Computed values

The C-N pair (interstitial C and interstitial N) in CuAl2 (space group I4/mcm) (θ phase structure, 96-site supercell, 4.95 Å apart, sharing no host neighbours, C beside 4 Al, N beside 4 Al) was studied in r2SCAN (remark: not checked against measurements; may not be converged with the k-mesh), where its binding energy of the complex (positive if association is favoured) equals -0.021 eV. 5-atom iridium cluster on the (111) surface of iridium (putative global minimum, unreacted with the surface) was studied in r2SCAN+rVV10 (remark: this method missed its lab check), where its −E_form per atom of the adsorbed cluster, relative to isolated adatoms (positive = stable) equals 0.91 eV, its ΔE per atom relative to bulk metal equals 1.25 eV, its per-atom atomization energy of the supported cluster, to free atoms and the bare surface equals 6.33 eV and its splitting energy into 3-atom + 2-atom adsorbed clusters equals 1.82 eV. the reaction C2* → 2 C* on Al-terminated RuAl(100) was studied in optB88-vdW//rev-vdW-DF2 (remark: the same calculation in rev-vdW-DF2 missed its lab check), where its activation energy (E_a) relative to the adsorbed reactant state equals 2.32 eV. SiH3N(CH3)2 on Si-terminated HfSi(210) (b < c < a setting) was studied in r2SCAN+rVV10//rev-vdW-DF2 (remark: the same calculation in rev-vdW-DF2 missed its lab check), where its adsorption energy E_ads (negative = bound) equals -1.91 eV and its formation energy relative to CH4(g), NH3(g), SiH4(g) and H2(g) equals -0.05 eV. an oxygen vacancy in a TiN(001)/m-ZrO2(010)/TiN(001) electrode stack (d = 2.0 Å from the electrode's outermost plane, interface 2, 1 Ti + 2 Zr coordination, 9.2×10¹³ cm^-2) was studied in HSE06 (remark: one site in one model; includes a wider rearrangement of the stack; only its sign was checked against measurements), where its shift in electron barrier height (positive if the EWF increases) equals 0.13 eV. Within rev-vdW-DF2 on r2SCAN+rVV10 geometries, one Ir atom on free-standing monolayer GaSe with one Se vacancy in the upper face (remark: the same calculation in r2SCAN+rVV10 missed its lab check) is found to have an adsorption energy at the most stable site, relative to the isolated atom (positive = bound) of 7.75 eV, a penetration transition-state energy vs. free atom of -2.10 eV, an energy at the most stable site relative to an adatom on the pristine sheet of -5.87 eV and an energy at the top of the pass-through path measured from the adatom state on the pristine monolayer of -0.23 eV. Within r2SCAN+rVV10, an Y adatom on suspended graphene with a double vacancy in which 4 of the edge carbons are substituted by O (at the energy maximum along the penetration reaction coordinate) is found to have a distance from the sheet's mid-plane of 0.66 Å, a Bader charge of Y of 2.10 e, a Hirshfeld magnetic moment of Y of 0.07 Bohr magnetons, a N↑ − N↓ of 1 Bohr magnetons, a minimum Y–O distance of 2.12 Å and a minimum Y–C distance of 2.39 Å. Within PBE0-D3(BJ), the gas-phase reaction AuF → Au + F (remark: not checked against measurements) is found to have a reaction enthalpy for bond cleavage at 298 K of 282.3 kJ/mol and a reaction entropy at a temperature of 298 K and a pressure of 1 bar of 97 J/(mol K). Within PBEsol ΔSCF on r2SCAN+rVV10 geometries, a surface Al atom (bonded to F and 3 N; 1.7 Å below the adsorbate-free surface's top heavy atom; one of 2 alike) beside intact adsorbed HfCl4 on AlN(0001) surface with three F atoms per four surface Al atoms (adsorbate coverage of 1.00 per nm²) (remark: its lab check passed, but had no case like this; the slab has an unscreened polarization field; the slab's own field lowers the top's lines by roughly 0.55 eV against the substrate's; a bond of the surface opens) is found to have an Al 2p3/2 core-level shift with respect to the substrate line of -0.32 eV. Within r2SCAN+rVV10 with HSE06 band edges, N in an interstitial position in rhombohedral germanium monotelluride (optimal growth conditions for doping, N at -1.03 eV on a chemical-potential scale where the pure element is 0) (remark: a lower state may be missing; not checked against measurements) is found to have a formation energy at the VBM for charge state +1 of 3.44 eV, a formation energy at the VBM for charge state -1 of 3.00 eV, a formation energy at the VBM for charge state -3 of 3.94 eV and a defect formation energy at mid-gap of 2.64 eV. Within CCSD(T)//ωB97X-D3(BJ), dissociative electron capture by gaseous PbH4 to give PbH3⁻ and atomic hydrogen (remark: not checked against measurements) is found to have a 0 K thermochemical limit for the reaction of 0.62 eV. An N atom (in a molecule with no bond to the surface; bonded to 2 C and Sn; one of 3 alike) of intact adsorbed Sn(NMe2)4 on amorphous SiO2 with a surface OH density of 4.1 nm⁻² (adsorbate coverage of 0.69 per nm²) was studied in r2SCAN on r2SCAN+rVV10 geometries (remark: one small patch, and a learned potential made the glass; the surface is metastable, as it has a lower form; at best metastable, as a reacted form is lower), where its ground-state QTAIM charge of N equals -1.29 e, its Bader charge on N in the core-hole state, including the charge of the hole equals -1.18 e, its Bader electrons gained by the adsorbate upon core-hole creation (overestimates the charge transfer) equals 0.07 and its max–min spread in initial-state N 1s chemical shifts among like atoms equals 0.45 eV. An O vacancy (charge +1; the missing O was bonded to 3 Ga; nearest metals Ga at 1.6 Å, Ga at 1.8 Å, Ga at 1.9 Å, Ga at 3.3 Å and Zn at 3.5 Å) in a-GaZnO (Ga:Zn = 2:1) was studied in HSE06 on r2SCAN geometries (remark: not checked against measurements; a learned potential made the glass; it may ionize in a larger cell; this form is never the stable one in HSE06), where its second-moment width √M_2 of the full In, Ga and H ESR hyperfine envelope equals 63.3 mT, its square root of the second central moment of the full EPR spectrum due to In, Ga and H hyperfine interactions without the nucleus contributing most equals 23.5 mT and its effective fraction of the ~170-atom cell over which the spin is delocalised (participation ratio) equals 0.052. Within r2SCAN+rVV10, the reaction Ta-O + HF → Ta-F + H-O of one molecule with one Ta-O bond in amorphous Ta2O5 network (one typical bond, r = 1.84 Å, θ(Ta–O–Ta) = 145°, nearest neighbors of attacked Ta: 6 O, of leaving O: 2 Ta) (remark: a learned potential made the glass; other bonds change too; the attacked bond doesn't fully break) is found to have a ΔZPE of reaction (vs. free molecule + bare glass) of 0.14 eV. Within r2SCAN+rVV10, MoCl5 adsorbed on bare Cu(111) (0.88 nm² cell) is found to have a shortest Mo–Cu distance between the molecule and the surface (Mo in the molecule, Cu in the surface) of 2.61 Å, a shortest Cl–Cu distance between the molecule and the surface (Cl in the molecule, Cu in the surface) of 2.32 Å, a max. Δd/d_0 of the molecule's Mo-Cl bonds on adsorption of 14 % and a net charge of the adsorbed molecule by Bader charge analysis of -1.17 e. Within harmonic transition-state theory on r2SCAN+rVV10//rev-vdW-DF2, AlHF2(ads) → AlHF(ads) + F(ads) on the Mo(110) surface (remark: the same calculation in rev-vdW-DF2 missed its lab check on barriers; a bond is so stretched that an adsorbate may be little more than its pieces) is found to have a log10(k_1/s⁻¹), forward step, T = 200 °C of 7.0, a log10(k_1/s⁻¹), forward step, T = 300 °C of 8.1 and a log10(k_1/s⁻¹), forward step, T = 400 °C of 8.9. Within r2SCAN+rVV10, La on W's site in 2H-WSe2 (space group P63/mmc) is found to have a d_min(La–Se), q = 0 of 2.79 Å and an off-center displacement of La (charge state 0) of 0.02 Å. Within r2SCAN, an In atom (bonded to 6 O; 2.73 Å from the defect) at an O vacancy holding two H (charge +2; as one H on metal and a hydroxyl; the missing O was bonded to 2 In, 1 Ga and 1 Zn; nearest metals In at 2.0 Å, In at 2.2 Å, Ga at 2.2 Å, Zn at 2.9 Å and Ga at 3.4 Å) in amorphous 3:1:2 indium-gallium-zinc oxide (remark: such values missed their lab check, which had only other elements; a learned potential made the glass) is found to have a ¹¹⁵In quadrupolar coupling constant C_Q of -166 MHz and an electric-field-gradient (EFG) asymmetry η of 0.34. the decomposition of adsorbed SiI2OC(CH3)(CHC(CH3)(O)) to adsorbed acetylacetonate and adsorbed SiI2 on the silicon-terminated (011) face of RhSi in the MnP structure (indexed with b < a < c) (acac: acetylacetonate) was studied in RPBE//rev-vdW-DF2, where its activation energy (E_a) relative to the adsorbed reactant state equals 0.95 eV. a single Ru adatom on 1.5% biaxially tensile-strained W(110) was studied in RPBE (remark: the same calculation in r2SCAN+rVV10 missed its lab check on metal adatoms), where its E_ads (vs. isolated atom, negative = bound) equals -6.260 eV. gaseous WCl5(OH)⁺ (doublet, cation of: pentachloro(hydroxo)tungsten) was studied in ωB97X-D3(BJ), where its ∠(Cl–W–O)_max equals 167 deg. the reaction (MeCp)* + O* → cyclo[C(CH2)CHCHCHCH]* + OH* on Ru(0001) was studied in harmonic transition-state theory on rev-vdW-DF2 (remark: this method missed its lab check on barriers), where its log10 of the forward rate constant in s⁻¹ at 200 °C, per site at unit coverages equals 0.6, its log10 of the forward rate constant in s⁻¹ at 300 °C, per site at unit coverages equals 2.7, its log10 of the forward rate constant in s⁻¹ at 400 °C, per site at unit coverages equals 4.2 and its log10 of the reverse rate constant in s⁻¹ at 300 °C, per site at unit coverages equals 4.1. Within HSE06 on r2SCAN+rVV10 geometries, 1L-MoS2 on polar 1L-CuInP2S6 ((2×2)/(1×1) heterostructure, polar layer lattice-matched by strain and polarized away from the MoS2 on its Cu-free face) (remark: not checked against measurements) is found to have a valence band discontinuity (E_v of MoS2 minus E_v of the polar layer) of 0.808 eV, an E_VBM(MoS2) − E_vac(below the polar layer) of -5.851 eV, a ΔE_C (MoS2 − polar layer) of 0.608 eV and a MoS2 conduction band edge position versus the vacuum level outside the polar layer's bottom surface of -3.696 eV. O-deficient, Lu-doped monoclinic Hf0.5Zr0.5O2 (P21/c), 18.8% of cation sites holding Lu and 4.69% of O sites empty for charge neutrality (fully relaxed, single Hf13Zr13Lu6O61 SQS) was studied in r2SCAN+rVV10 (remark: the monoclinic phase is strongly distorted), where its ε_r^S (static, mean) equals 17.8, its smallest principal component of the clamped static dielectric tensor equals 15.8, its intermediate principal static dielectric constant (strain-clamped) equals 18.0 and its maximum principal static dielectric constant, strain-clamped equals 19.7.